First-principles data

With LAK on r2SCAN geometries, we obtain for a Ga atom (bonded to 4 O at 1.84 to 1.89 Å) in a-InGaZnO4 (low density, 5.53 g/cc) (no defects, quench #6) (remark: such values missed their lab check; a learned potential made the glass) a C_Q (e²qQ/h) of ⁷¹Ga of 19.7 MHz.